First-principles data

CuV3O8 (C2/m), +0.5% biaxial strain in the (010) plane by r2SCAN (remark: doubtful) -> longest distance from Cu to its first shell of neighbours 1.889 Å, strain normal to the (010) plane -0.284 %
TaW3Cu2 (Cmmm, no. 65), +1.5% axial strain in the [010] direction by r2SCAN -> longest distance from Cu to its first shell of neighbours 3.233 Å, mean transverse strain -0.413 %
Y3Cu4Ge4 (Immm, no. 71), -1.5% axial strain in the [001] direction by r2SCAN -> longest distance from Cu to its first shell of neighbours 2.592 Å, mean transverse strain 0.291 %
Cu2HgGeSe3Te (Cm), +1.2% uniaxial strain along [010] by r2SCAN -> longest distance from Cu to its first shell of neighbours 2.561 Å, mean transverse strain -0.400 %
Cu2SnTe3 (Imm2), at 2 GPa by r2SCAN -> longest distance from Cu to its first shell of neighbours 2.552 Å, change in volume -3.522 %
NbWPtCu (Pmm2, no. 25), pressure: 16 GPa by r2SCAN -> longest distance from Cu to its first shell of neighbours 2.777 Å, change in volume -5.580 %
Ti2CuAl (P21/m), -1.2% uniaxial strain along [100] by r2SCAN -> longest distance from Cu to its first shell of neighbours 2.971 Å, mean transverse strain 0.354 %
Sr4AgCu3 (Pmm2, no. 25), +1% axial strain in the [100] direction by r2SCAN -> longest distance from Cu to its first shell of neighbours 2.667 Å, mean transverse strain -0.354 %
CoNiAgCu (Pmm2, no. 25), +1% axial strain in the [001] direction by PBEsol -> longest distance from Cu to its first shell of neighbours 2.596 Å, mean transverse strain -0.340 %
IrCu2Al4 (Cmmm, no. 65), pressure: 6 GPa by r2SCAN -> longest distance from Cu to its first shell of neighbours 3.011 Å, change in volume -3.650 %
La2Cu2O5 (Pbam, no. 55), +1.2% isotropic strain within the (001) plane by r2SCAN -> longest distance from Cu to its first shell of neighbours 1.961 Å, strain normal to the (001) plane -0.770 %
Cu2ZnSiS4 (Pc), -1% uniaxial strain along [100] by HSE06 -> longest distance from Cu to its first shell of neighbours 2.373 Å